compound	space group	theory	lattice constant a [Å]	lattice constant b [Å]	lattice constant c [Å]	density [g/cm³]	mean distance to the nearest neighbour [Å]	β of the conventional cell [°]
Ti2HfInN4	P2/m, #10	DFT (r2SCAN)	5.428	3.127	5.456	8.479	2.194	109.7